DFT (r2SCAN) predicts that AlSb (F-43m) with C on 3.12% of the Al sites (5.4×10²⁰ cm⁻³) (periodic array of neutral dopants, at the undoped r2SCAN+rVV10 lattice, site symmetry -43m) (remark: not checked against measurements; the moment in the relaxation may come from a coarse k-mesh) has a net magnetic moment per dopant of 0.18 μ_B. TASK on r²SCAN geometries gives InAlP2 (P-4m2) with C on 12.5% of the In sites (1.4×10²¹ cm⁻³) (ordered alloy, periodic array of neutral dopants, at the undoped r2SCAN lattice, site symmetry m, no spin-orbit coupling) (remark: not checked against measurements; another form is close in energy, and other methods may prefer it) a net magnetic moment per dopant of 1 μ_B, a local spin moment m_C of 0.39 μ_B and a magnetic moment on the atoms neighboring C of 0.02 μ_B. LAK on r²SCAN geometries gives GaAlAs2 (space group P-4m2) in which C replaces 6.25% of the Ga atoms (6.8×10²⁰ cm⁻³) (atomically ordered alloy, neutral dopants on a regular lattice, r2SCAN cell of the dopant-free crystal, SOC off) (remark: not checked against measurements) a net magnetic moment per dopant of 0.79 μ_B, a local spin moment m_C of 0.10 μ_B and a magnetic moment on the atoms neighboring C of 0.16 μ_B. r²SCAN on r²SCAN+rVV10 geometries gives phosphorus-doped 2H-MoTe2 (P63/mmc) at a doping level of 2.6×10²⁰ atoms/cm³ (1% Te-site substitution) (layered bulk, periodic dopants (q = 0), undoped r2SCAN+rVV10 cell, w/o SOC) (remark: not checked against measurements) a net magnetic moment per dopant of 0.98 μ_B, a local spin moment m_P of 0.17 μ_B and a magnetic moment on the atoms neighboring P of 0.18 μ_B. HSE06 on r²SCAN geometries predicts that Zn2SnO4 (P4122) with 25% of the Sn sites occupied by W (3.1×10²¹ cm⁻³) (neutral dopants arranged periodically, fixed undoped r2SCAN cell, without spin-orbit interaction) (remark: not checked against measurements) has a net magnetic moment per dopant of 2 μ_B, a local spin moment m_W of 1.57 μ_B and a magnetic moment on the atoms neighboring W of 0.06 μ_B.